Formula & Space group & Case & Functional & Remark & Result & measured \\
\hline
CrO3 & Ama2 & -1.2% biaxial strain in the (001) plane & r2SCAN+rVV10 & - & computed E$_g$ (direct) 2.275 eV & unstrained CrO3 (Ama2): optical gap = 2.0 eV \\
Al4P2BiSb & Pmm2 & -2.4% uniaxial strain along [010] & DFT (PBEsol) & - & cell parameter a 4.136 angstrom; unit-cell parameter b 8.068 angstrom; lattice parameter c 5.932 angstrom; calculated density 4.199 g/cm3; average distance from each atom to its closest neighbor 2.470 angstrom; minimum distance from Bi to its nearest neighbors 2.662 angstrom & - \\
K$_5$NaSe$_3$ & P$\bar{6}$2m, hexagonal & - & vdW-DF-cx & - & volume per atom 34.9 Å^3/atom & - \\
zircon-type BiVO$_4$ & - & -2.4% uniaxial strain along [110] & DFT (PBE) & - & direction-averaged hole mass m$_h$ (harmonic mean) 0.875 mₑ; energy relative to the unstrained structure 1.098 meV per atom; uniaxial stress σ (positive in tension) -0.917 GPa & - \\
HfSeTe & - & two-dimensional crystal, +6% biaxial strain in its plane & PW91 & doubtful & EA 4.67 eV & - \\
BaZn$_3$Mn$_4$O$_{12}$ & Im$\bar{3}$, cubic & - & DFT (r2SCAN) & - & max. atomic spin moment m$_s$ 2.950 Bohr magnetons & - \\
WSeTe & - & two-dimensional crystal, +3% biaxial strain in its plane & DFT (PBEsol) & doubtful & VBM depth below vacuum 4.75 eV & - \\
FeVO$_4$ & Cmmm, orthorhombic & - & DFT (LDA) & - & magnetic moment 0.24 μB/atom & - \\